{"formula": "K2TeS2", "sg": "Imm2", "xc": "r²SCAN, of the electrons alone, at long wavelengths", "refractive index": 2.250, "birefringence": 0.816}
{"formula": "ZnNi2Ge", "sg": "Fm-3m, #225", "xc": "DFT-r2SCAN", "spin polarization of the current (negative for minority spin) [%]": 0.0, "smallest principal value of the plasma frequency tensor [eV]": 6.94, "largest plasma energy ħω_p along any direction [eV]": 6.94, "ρλ product [10⁻¹⁶ Ω m²]": 7.2, "(ρλ)_min (best transport axis) [10⁻¹⁶ Ω m²]": 7.2, "resistivity times electron mean free path along the axis where the product is largest [10⁻¹⁶ Ω m²]": 7.2}
{"formula": "AlInSiO4", "sg": "R3c, #161", "xc": "DFT-r2SCAN", "calculated VBM–CBM gap [eV]": 3.20}
{"formula": "CaRh2O4", "sg": "Pmmn", "xc": "DFT-r2SCAN", "ΔHf [eV/atom]": -1.58}
{"formula": "BeCuSi", "sg": "F-43m, #216", "xc": "DFT-r2SCAN", "intrinsic resistivity at 300 K [μΩ cm]": 8.4}
{"formula": "Fe3LaO6", "sg": "C2/m, #12", "xc": "r²SCAN+U", "electron density-of-states effective mass [m₀]": 7.14, "minimum CB to CB+1 separation ΔE_min around the CBM [eV]": 0.06, "smallest principal value of the conduction-band effective mass tensor [m₀]": 1.42, "energy of the next band above the CBM at the same k-point, relative to the CBM [eV]": 0.57, "hole density-of-states effective mass [m₀]": 6.99, "minimum splitting between the top two valence bands near the VBM [eV]": 0.00}
{"formula": "Be3Pd", "sg": "I4/mmm, #139", "xc": "DFT-r2SCAN", "V/N [Å³/atom]": 9.9}
{"formula": "NaLi3Zn2Cl8", "sg": "P21/m", "xc": "r²SCAN+rVV10", "remark": "without LO-TO splitting", "top zone-centre optical mode [cm⁻¹]": 349}
{"formula": "HfCdBi2O6", "sg": "R3, #146", "xc": "DFT-HSE06", "V/N [Å³/atom]": 18.3}
{"formula": "NdTiNbO6", "sg": "P21/c", "xc": "DFT-r2SCAN", "density ρ [g cm⁻³]": 5.71, "energy above the convex hull of competing phases [meV atom⁻¹]": 17}
{"formula": "Ni7Ga9", "sg": "P-3m1", "xc": "a learned potential, quasi-harmonic to first order, on a structure that the potential relaxed and DFT didn't", "αc (300 K, MLIP) [ppm/°C]": 16.1}
{"formula": "PdCl2", "sg": "Immm, #71", "xc": "DFT-HSE06", "calculated minimum direct energy gap [eV]": 2.52}
{"formula": "NbBaKO4", "sg": "P4/nmm, #129", "xc": "DFT-r2SCAN", "V/N [Å³/atom]": 15.8}
{"formula": "HgBaO2", "sg": "R-3m, #166", "xc": "r²SCAN+rVV10", "lowest optical phonon frequency [cm⁻¹]": 79, "highest zone-centre vibrational frequency including the LO shift [cm⁻¹]": 714, "total width of the hyperbolic bands [cm⁻¹]": 232}
{"formula": "Li2O2", "sg": "Pnnm, #58", "xc": "DFT-r2SCAN", "εs": 6.8}
{"formula": "PbCa3H4", "sg": "P4/mmm, #123", "xc": "DFT-r2SCAN", "magnetization M [μ_B/atom]": 0.00}
{"formula": "CaSnGeO5", "sg": "C2/c", "xc": "a calculation of effective masses (r²SCAN on HSE06's structure, without spin-orbit coupling)", "hole effective mass in the lightest direction [m₀]": 2.00, "hole effective mass in the heaviest direction [m₀]": 11.9, "splitting between the top two valence bands at the VBM [eV]": 0.39, "minimum CB to CB+1 separation ΔE_min around the CBM [eV]": 2.66, "minimum splitting between the top two valence bands near the VBM [eV]": 0.16}
{"formula": "IrRh3Ca2", "sg": "R-3m, #166", "xc": "r²SCAN+rVV10", "remark": "the magnetic order is undecided", "magnetization M [μ_B/atom]": 0.12}
{"formula": "BiSrBa", "sg": "I4/mmm, #139", "case": "species: Sr", "xc": "r²SCAN+rVV10", "energy to give off solid Sr [eV per Sr atom]": 0.12, "mass fraction released as Sr in the first step [%]": 6.7}
{"formula": "Si2N2IBr", "sg": "Pc, #7", "xc": "DD-r²SCANH with spin-orbit coupling", "calculated VBM–CBM gap [eV]": 5.49}
{"formula": "Pb5Tl2F12", "sg": "I4/mmm, #139", "xc": "r²SCAN+rVV10", "ΔHf [eV/atom]": -2.43}
{"formula": "KNa2(IO3)3", "sg": "P3c1", "xc": "DFT-r2SCAN", "εs": 7.2}
{"formula": "InLu2C", "sg": "P6_3/mmc, #194", "xc": "DFT-r2SCAN", "width of the spectral range with hyperbolic behavior [eV]": 0.38, "C* value in CIELAB colour space": 11, "L* value": 76, "a*": 0.00, "CIE 1976 colour parameter b*": 11, "minimum plasma frequency over polarization directions [eV]": 0.60}
{"formula": "Cu2Ba", "sg": "P6/mmm, #191", "xc": "DFT-PBE", "density ρ [g cm⁻³]": 5.82, "energy above the convex hull of competing phases [meV atom⁻¹]": 21, "E_coh per atom [eV/atom]": 3.01, "total density of states (TDOS) at EF [per eV per atom]": 0.45}
{"formula": "GeCl3", "sg": "R-3", "xc": "r²SCAN+D4", "remark": "without LO-TO splitting", "top zone-centre optical mode [cm⁻¹]": 429}
{"formula": "NiHoP2", "sg": "I-4m2, #119", "xc": "DFT-r2SCAN", "plasma energy ħω_p (r2SCAN) [eV]": 4.57, "r2SCAN resistivity of a square wire of width 8 nm at 300 K [μΩ cm]": 34.5, "electrical resistivity due to phonon scattering at 77 K, calculated with Ziman's formula and the r2SCAN functional [μΩ cm]": 2.44, "temperature coefficient of resistivity (TCR) due to electron-phonon scattering at 300 K [% per K]": 0.384, "Drude momentum relaxation time at T = 300 K calculated with r²SCAN [fs]": 11.3, "resistivity anisotropy ρ_max/ρ_min (r2SCAN)": 1.08}
{"formula": "TaSbO4", "sg": "C2/c, #15", "xc": "a calculation of effective masses (r²SCAN on HSE06's structure, without spin-orbit coupling)", "hole effective mass in the lightest direction [m₀]": 0.57, "hole effective mass in the heaviest direction [m₀]": 1.57, "splitting between the top two valence bands at the VBM [eV]": 1.22, "minimum CB to CB+1 separation ΔE_min around the CBM [eV]": 0.03, "minimum splitting between the top two valence bands near the VBM [eV]": 0.96}
{"formula": "LaBN2", "sg": "P2_1, #4", "xc": "r²SCAN, of the electrons alone, at long wavelengths", "refractive index": 2.512, "birefringence": 0.161}
{"formula": "MgGeI4", "sg": "P2_1/m, #11", "xc": "r²SCAN+rVV10, averaged at 300 K", "avg. mh* [m₀]": 1.95}
{"formula": "ZnBaO2", "sg": "C2/c, #15", "xc": "DFT-r2SCAN", "density ρ [g cm⁻³]": 5.30, "E_coh per atom [eV/atom]": 4.37}
{"formula": "Pd2Mg2Sr", "sg": "Pnma, #62", "xc": "DFT-r2SCAN", "density ρ [g cm⁻³]": 5.16, "energy above the convex hull of competing phases [meV atom⁻¹]": 57, "E_coh per atom [eV/atom]": 3.23, "total density of states (TDOS) at EF [per eV per atom]": 0.37}
{"formula": "MgHgCd", "sg": "Amm2", "xc": "DFT-r2SCAN", "magnetization M [μ_B/atom]": 0.00}